DFT results

1T-PtSe2, (0001) in-plane biaxial strain of -4.5% by PBE+D3(BJ) (remark: without LO-TO splitting) => top optical phonon 227 cm⁻¹